First-principles data

Crystal; Symmetry; System; Functional; Remark; Result
B2 PdAl; Pm-3m; Ga substituting for Pd, 1 in 16; DFT (r2SCAN); -; electronic density of states near the Fermi level (within about 0.4 eV) 0.286 states/eV per atom
trigonal Cd4S5SeZn2; P3m1; gold incorporated on the cadmium sublattice (AuCd) (site 1 of 4), site fraction 1/12; DFT-PBEsol; doubtful: the moment doesn't fit the electron count, so bands are partly filled on this k-mesh; "cell spin magnetic moment 0.556 μ_B; maximum local spin moment 0.099 μ_B"
monoclinic Ge3S2Se3Sn2(010) slab; Cm; 7.9 Å thick film; MACE-MPA-0 (machine-learned potential); -; surface energy per unit area 0.11 J/m²
tetragonal InNb5; P4/mmm; -; HSEsol+SOC; -; electronic density of states near the Fermi level (within about 0.2 eV) 0.633 states/eV per atom
trigonal CN5Ta2W4; P3m1; -; SevenNet-0 (machine-learned potential); -; "isotropic shear modulus μ (Hill approximation) 97.44 GPa; polycrystalline Young's modulus (Hill) 267.1 GPa; C11 471.7 GPa; C12 269.1 GPa; C13 216.9 GPa; C33 801.1 GPa"
scheelite-type barium molybdate; I41/a; cerium incorporated on the barium sublattice (CeBa), site fraction 1/4; DFT-PBEsol; -; "cell spin magnetic moment 2 μ_B; maximum local spin moment 0.964 μ_B"
PtNi2Si3; R3m; (11-20) surface, 3.7 Å film; r²SCAN+rVV10; doubtful: the cells may differ in a second way, such as a distortion that only some of them made, so their differences needn't come from the stated change; work function 4.91 eV
orthorhombic BGaInP3; Imm2; neutral gallium-on-phosphorus antisite defect (GaP) (next to 2 B), pure-element reservoirs, 30-atom supercell; hybrid DFT (HSE06); doubtful: it includes the strain energy of another functional's geometry; ΔEf 0.82 eV
monoclinic Ag2Al2S3Se; C2; antimony incorporated on the sulfur sublattice (SbS) (site 1 of 2), site fraction 1/12; DFT (LDA); doubtful; "cell spin magnetic moment 0.003 μ_B; maximum local spin moment 0.000 μ_B"
tetragonal AgPd9Sn2; P4/mmm; neutral carbon in an interstitial position (C_i), 24-atom simulation cell; DFT-PBEsol; -; electronic density of states near the Fermi level (within about 0.4 eV) 0.550 states/eV per atom
CdSnAs2; P-4m2; Si substituting for As, 1 in 16; DFT (r2SCAN); -; "unit-cell parameter a 4.246 Å; unit-cell edge length c 6.276 Å; average distance from the dopant site to its 4 nearest neighbors 2.571 Å; volume change per atom -0.321 %"
tetragonal Ag4MgPd5(110) slab; P4/mmm; 4.5 Å thick film; DFT (r2SCAN); -; surface energy per unit area 1.25 J/m²